At the HSE level, amorphous indium gallium zinc oxide (In:Ga:Zn = 1:3:2 in atomic ratio) with interstitial hydrogen (mean over 3 sites with 1×In + 1×Ga around each) (remark: a learned potential made the glass; not checked against measurements; in r2SCAN it would probably ionise first at some sites) shows a lowest single-hop barrier (charge -1, H moves among the metals) of 1.13 eV. At the HSE level, interstitial H in amorphous In-Ta oxide (In:Ta = 5:1) (mean over sites) (remark: a learned potential made the glass; not checked against measurements) shows a lowest single-hop barrier (charge +1, the proton moves to another O) of 0.59 eV. At the HSE level, interstitial fluorine in amorphous indium zinc oxide (In:Zn = 1:1) (mean over 4 sites with 1 In + 2 Zn around the defect's anion) (remark: a learned potential made the glass; not checked against measurements; a lower hop is often missed; one hop doesn't show how mobile it is) shows a lowest single-hop barrier (charge -1, F moves to another place) of 0.97 eV. According to HSE, O-vacancy defect in an a-Ga-Zn-O film composition of Ga:Zn = 2:1 (atomic) (averaged over 3 sites with 2 Ga and 2 Zn around the O site) (remark: a learned potential made the glass; not checked against measurements; in r2SCAN it would probably ionise first at most sites; a larger cell would probably lower r2SCAN's barrier at some sites) has a lowest single-hop barrier (charge 0, the vacancy moves) of 2.11 eV. At the HSE level, an O vacancy occupied by a single H atom in amorphous In-Ga-Sn-O (In:Ga:Sn = 1:1:1) (mean of the values at the individual sites) (remark: a learned potential made the glass; not checked against measurements; in r2SCAN it would probably ionise first at some sites) shows a lowest single-hop barrier (charge +1, from H on metal to a hydroxyl) of 1.25 eV. At the r²SCAN level, interstitial molecular N2 in amorphous indium gallium oxide (In:Ga = 1:2) (mean over sites beside voids) (remark: a learned potential made the glass; not checked against measurements; a lower hop is often missed; one hop doesn't show how mobile it is) shows a lowest single-hop barrier (charge 0, N2 moves to another place) of 1.67 eV. At the HISS level, one F atom replacing one O atom in a-InGaZnO4 at a reduced density of 5.53 g/cm³ (mean of the values at the individual sites) (remark: a learned potential made the glass; not checked against measurements; a lower hop is often missed; one hop doesn't show how mobile it is; the sites that gave a value needn't be typical) shows a lowest single-hop barrier (charge +1, F moves to another place) of 1.58 eV. According to HISS, amorphous indium gallium magnesium oxide (In:Ga:Mg = 1:1:1 in atomic ratio) with interstitial hydrogen (mean of the values at the individual sites) (remark: a learned potential made the glass; not checked against measurements; in r2SCAN it would probably ionise first at some sites) has a lowest single-hop barrier (charge -1, H moves among the metals) of 0.94 eV. At the DD-PBE0 level, O-site vacancy in amorphous quaternary In–Hf–Zn–O, In:Hf:Zn = 3:1:2 (mean of the values at the individual sites) (remark: a learned potential made the glass; not checked against measurements; in r2SCAN it would probably ionise first at most sites; a larger cell would probably lower r2SCAN's barrier at most sites) shows a lowest single-hop barrier (charge 0, the vacancy moves) of 1.33 eV. According to r²SCAN, Cl on O's site in amorphous In-Zn oxide (In:Zn = 1:2) (mean over sites) (remark: a learned potential made the glass; not checked against measurements; a lower hop is often missed; one hop doesn't show how mobile it is) has a lowest single-hop barrier (charge +1, Cl moves to another place) of 1.90 eV. At the DD-PBE0 level, fluorine incorporated in place of oxygen in an amorphous In-Ga-O network (In-to-Ga ratio of 3 to 1) (mean of the values at the individual sites) (remark: a learned potential made the glass; not checked against measurements; a lower hop is often missed; one hop doesn't show how mobile it is) shows a lowest single-hop barrier (charge +1, F moves to another place) of 1.74 eV. At the r²SCAN level, an O vacancy holding one H in amorphous In-Sn oxide (In:Sn = 9:1) (mean over sites) (remark: a learned potential made the glass; not checked against measurements; in r2SCAN it would probably ionise first at most sites) shows a lowest single-hop barrier (charge +1, from H on metal to a hydroxyl) of 1.28 eV and a lowest single-hop barrier (charge +1, H moves among the metals) of 1.43 eV.